DFT results

At the r²SCAN+rVV10 level, P42/nmc HfO2(100) on Pmc21 AlGaN2(100) [wurtzite (11-20)] shows a work of separation of 2.10 J/m², a shortest distance across of 1.77 Å and an interface dipole of -1.63 eV.
According to r²SCAN+rVV10, C2/c LuNbO4(110) on Pbcn MgTe2O5(010) has a work of separation of 1.57 J/m², a shortest distance across of 2.07 Å and an interface dipole of -0.984 eV.
According to r²SCAN+rVV10, the LiF(100)/Mg2NF(001) interface has a work of separation of 1.27 J/m², a shortest distance across of 2.01 Å and an interface dipole of -0.440 eV.
At the r²SCAN+rVV10 level, P63/mmc YCuO2(11-20) on P63mc GaN(0001)A shows a work of separation of 2.38 J/m², a shortest distance across of 1.88 Å and an interface dipole of 0.356 eV.
At the r²SCAN+rVV10 level, the Ir2Si(001)/Si(110) interface, lattice match 2 (remark: this method failed a lab check: work of separation) shows a work of separation of 3.86 J/m².
According to r²SCAN+rVV10, the IrO2(100)/AlN(11-20) interface, lattice match 2 (remark: this method failed a lab check: work of separation) has a work of separation of 2.45 J/m².
At the r²SCAN+rVV10 level, the Li3PO4(110)/LuNbO4(110) interface, lattice match 2 shows a work of separation of 1.31 J/m², a shortest distance across of 1.85 Å and an interface dipole of 0.468 eV.
According to r²SCAN+rVV10, Pnma YF3(010) on I4/mmm Ca4P2O(001) has a work of separation of 0.474 J/m², a shortest distance across of 2.32 Å and an interface dipole of 0.385 eV.